At the r2SCAN level, polar orthorhombic ZrO2 (space group Pca2_1) with 3.12% of the cations replaced by Ge and 3.12% by Ce (stress-free, one quasi-random Zr30GeCeO64 cell, lowest unconstrained path found for polarization reversal in 32 formula units) (remark: not checked against measurements) shows a switching barrier E_b of 11.8 meV per formula unit.
According to r²SCAN ΔSCF on r²SCAN+rVV10 geometries, an N atom (in C8H23N2Si; bonded to H, 2 C and Si) of reacted SiH2(NEt2)2 (turned into C8H23N2Si (with H from the slab, on Ru)) on ruthenium (0001) bearing a complete H adlayer in the fcc positions (coverage 0.63 per nm²) (remark: not checked against measurements; other products may be lower) has a core-level N 1s binding-energy shift (relative to N bonded to 2 C and Si in gaseous SiH2(NEt2)2, after adding the adsorbate-free surface's work function) of 2.35 eV, an initial-state part of the N 1s shift (relative to N bonded to 2 C and Si in gaseous SiH2(NEt2)2, after adding the adsorbate-free surface's work function) of 4.22 eV and a final-state (screening) part of the N 1s shift (relative to N bonded to 2 C and Si in gaseous SiH2(NEt2)2, after adding the adsorbate-free surface's work function) of -1.87 eV.
According to LC-ωPBE-D3(BJ)/SMD//B3LYP-D4, aqueous-phase Si–O bond scission in the SiO2 cluster model Si(OSiH3)3-OH by HO2⁻ without O–O cleavage in the anion (3 further explicit waters, etchant at 1 mol/L, associative path) (remark: this method missed its lab check) has a ΔG_TS1 relative to the sum of the isolated reactants (Si–O bond making, T = 25 °C) of 34.4 kJ/mol, a G_rel of the 1st intermediate (adduct, T = 25 °C, referenced to separated reactants) of 8.2 kJ/mol, a TS2 free energy referenced to the free reactants (H-transfer step, T = 25 °C) of 43.7 kJ/mol, a ΔG(IM2) relative to isolated reactants (adduct, T = 25 °C) of 40.9 kJ/mol and a ΔG(separated reactants → Si-O cleavage TS3) at 25 °C of 55.5 kJ/mol.
According to r²SCAN + Landauer transport, nickel at the Σ3 (111) coherent twin boundary with a [1-10] tilt axis in fcc rhodium (substituting for Rh, 1.33 solute atoms per nm²) (remark: this method missed its lab check on pure metals' clean boundaries; what a magnetic solute adds depends strongly on the functional; the functionals differ on the solute's moment; may not be converged) has an increase in resistance-area product over the clean boundary of 0.0385 fΩ m², an area-specific resistance of 0.112 fΩ m², a mean electron reflection probability of 19.9 % and a Landauer conductance per unit area of 1.772 ×10¹⁵ S/m².
According to ωB97M-V//ωB97X-D3(BJ), the gas-phase ligand exchange Ru(CH2CHCH2)2(cod) + SiH3N(CH3)2 → Ru(CH2CHCH2)(N(CH3)2)(cod) + SiH3CH2CHCH2 (cod: 1,5-cyclooctadiene) (remark: not checked against measurements) has a H(products) − H(reactants) at 298 K of 145.0 kJ/mol, a Gibbs free energy of reaction at 100 °C and 1 bar of 136.3 kJ/mol, a Gibbs free energy of reaction at 200 °C and 1 bar of 134.3 kJ/mol, a Gibbs free energy of reaction at 300 °C and 1 bar of 132.4 kJ/mol and a Gibbs free energy of reaction at 400 °C and 1 bar of 130.4 kJ/mol.
According to PBEsol on HSE06 geometries, Ag on Zr's site in monoclinic ZrO2 (space group P21/c) (charge +2, spin 1/2, about C1 symmetry, nucleus: Zr with 7 O at 2.03 to 2.28 Å, 2.17 Å from the atom with the most spin) (remark: a lower, rearranged state exists; the isotropic part is numerically unsure by about 3 MHz; the isotropic part lacks core polarization) has a ⁹¹Zr Fermi contact term A_iso of 8.62 MHz.
At the r²SCAN+rVV10//rev-vdW-DF2 level, the reaction cyclo[C(CH3)(SiH2)CHCHCHCH]* → cyclo[C(CH3)(SiH)CHCHCHCH]* + H* on Si-terminated HfSi(210) (axes b < c < a) (remark: not checked against measurements) shows an energy of reaction with all species adsorbed separately of 0.02 eV.
At the DD-r²SCAN level, the S_{O}–F_{i} complex in quartz (silicon dioxide) (space group P3221) (in its lowest form at each charge) (remark: not checked against measurements) shows a (+/0) charge transition level above the VBM of 3.70 eV, a pressure coefficient of the (+1/0) transition level relative to the valence band maximum of 118 meV/GPa and a ∂(E_CBM − ε(+1/0))/∂P of 11 meV/GPa.
At the HISS level, interstitial Cl near the interface of SiO2 on Si3N4 (2.5 Å into the amorphous SiO2 from interface 2, bonded to 1 N at charge +1, bonded to 1 Si at charge -1, Fermi level at the VBM of amorphous Si3N4, against Cl2 molecules) (remark: one site in one model; its depth differs with its charge; not checked against measurements) shows a formation energy (q = +1) of 1.46 eV.
According to r²SCAN-D4/SMD//B3LYP-D4, the breaking of the Zr-O bond by aqueous F⁻ in zirconium silicate modeled as the cluster Zr(OSiH3)2(OH)-OSiH3 (3 further explicit waters, etchant at 1 mol/L, an alternative to the lowest path found, a path on which the metal first binds the new group) (remark: this method missed its lab check; the metal has fewer neighbors than in many solids, so may react far more easily than its film; the metal may hold too few waters; ωB97M-V's barriers on metals are below measured ones; forms with a further bridge, which can be much lower, were left out) has a Gibbs free energy barrier at 25 °C (largest rise from the reactants or any preceding minimum) of 71.9 kJ/mol.
At the r²SCAN with HSE06 band edges level, As_{i} in antiferroelectric lead zirconium oxide (remark: a lower state may be missing; an unsure finite-size correction; the host's gap is unsure) shows a (5+/3+) charge transition level above the VBM of 1.57 eV and a (5+/3+) charge transition level below the CBM of 2.28 eV.
At the r2SCAN level, an O atom (bonded to 1 In and 2 Ga; 3.46 Å from the defect) at interstitial H (charge +1; as a hydroxyl; nearest metals Zn at 2.5 Å, Zn at 2.5 Å, In at 2.7 Å, In at 2.7 Å and In at 2.7 Å) in non-crystalline In–Ga–Zn oxide with [In]:[Ga]:[Zn] = 1:1:2 (remark: not checked against measurements; a learned potential made the glass; includes a lasting rearrangement of the glass; without the cell's charged background, about 0.2 eV higher per unit of positive charge; with the core hole its sign may differ) shows an O 1s binding energy shift in the initial-state approximation, relative to the O mean in the pristine film of 0.05 eV and an initial-state chemical shift of the O 1s XPS binding energy from the same atom's defect-free value of 0.11 eV.